Calculated properties

Compound	Space group	Theory	Remark	Excess enthalpy over a mechanical mixture of P$\bar{4}$m2 AgAl$_{3}$As$_{2}$Te$_{2}$ and P$\bar{4}$m2 AgAl$_{3}$P$_{2}$Te$_{2}$ [meV/atom]
orthorhombic Al$_{3}$AgAsPTe$_{2}$	I2$_{1}$2$_{1}$2$_{1}$	HISS	doubtful: it includes the strain energy of another functional's geometry	0.760